First-principles data

With r²SCAN+rVV10, we obtain for Te₃O₈ (C2, monoclinic) a magnetic moment of 0.00 μB/atom.
Calculations on WZn₃N₄ (I4̄2m, tetragonal) with DFT-LDA yield a magnetic moment of 0.00 μB/atom.
With GGA-PBE, we obtain for Na2MgIn3 (P4/mmm) a magnetic moment of 0.00 μB/atom.
With r²SCAN, we obtain for NaSb₃F₁₀ (P6₃, hexagonal) a magnetic moment of 0.00 μB/atom.
With r²SCAN, we obtain for SnCu₂K₆As₄ (I222, orthorhombic) a magnetic moment of 0.00 μB/atom.
Calculations on Zn₂PtTi (F4̄3m, cubic) with r²SCAN+rVV10 yield a magnetic moment of 0.00 μB/atom.
Calculations on Ni₂ThH₂ (P6/mmm, hexagonal) with r²SCAN yield a magnetic moment of 0.00 μB/atom.
With r²SCAN, we obtain for TiBaLi₂Te₄ (I4̄2m, tetragonal) a magnetic moment of 0.00 μB/atom.